First-principles data

compound  space group  system  functional  remark  surface energy [J m⁻²]
Sr2NiGe  R3m  (11-20) surface, 10.5 Å film  DFT (r2SCAN)  -  0.71
InAl2AsSb2  Imm2  (010) surface, 6.5 Å film  r2SCAN+rVV10  doubtful: it includes the strain energy of another functional's geometry  0.77
Bi2SnGa2  I4/mmm, tetragonal  (1 0 1) facet, t_film = 11.2 Å  PBEsol+D3  doubtful: it includes the strain energy of another functional's geometry  0.70
LuPb2  I4/mmm  (101) surface, 10.9 Å film  SevenNet-0 (machine-learned potential)  -  0.38
ZnBaSe2  P42/m, tetragonal  (1 0 1) facet, t_film = 12.8 Å  r2SCAN+SOC  doubtful: it includes the strain energy of another functional's geometry  0.33
SnPtMg2  P4/mmm, tetragonal  (1 1 0) facet, t_film = 8.9 Å  WC  doubtful: it includes the strain energy of another functional's geometry  0.92
GaMgSrGe2  I-4m2, tetragonal  (1 0 0) facet, t_film = 6.5 Å  HSE12s  doubtful: it includes the strain energy of another functional's geometry  0.79
SnSc2O2  I4/mmm, tetragonal  (1 0 0) facet, t_film = 3.6 Å  SG4  -  0.96